Computed values

GaBP2 [P-4m2]
functional: rSCAN
calculated VBM–CBM gap: 0.68 eV

RuPt2Al4 [R-3m, #166]
functional: HSE06
compression modulus: 181 GPa

BiSc3Te6 [R3m]
functional: r2SCAN+rVV10
hole effective mass (harmonic mean over directions): 0.581 mₑ

LaRh2AsP [I4mm]
functional: rev-vdW-DF2
volume per atom: 18.5 Å3/atom

Sc2FePd [P4/mmm, #123]
functional: HISS
remark: without LO-TO splitting
maximum zone-center phonon frequency (no LO-TO splitting): 344 cm^-1

Sc2S [P-3m1, #164], constrained to the Sc2Se lattice
functional: PBEsol
density of states N(E) averaged over approximately EF ± 0.2 eV: 1.064 states/eV per atom
⟨vF⟩: 2.120 10⁵ m/s
direction-averaged Drude plasma frequency: 2.504 eV
basal-plane Drude plasma energy ħω_p: 2.481 eV
c-axis unscreened plasma energy: 2.551 eV
bulk resistivity × MFP, directional mean: 20.31 10⁻¹⁶ Ω m²

CdSb2 [I4122, #98]
functional: MACE-MPA-0 (machine-learned potential)
frequency of the lowest Γ-point optical mode (negative values denote imaginary frequencies): 30.42 cm^-1

full-Heusler Co2FeAl, -3.6% strain along [001], no Poisson relaxation
functional: EAM (force field)
remark: without LO-TO splitting
maximum zone-center phonon frequency (no LO-TO splitting): 358 cm^-1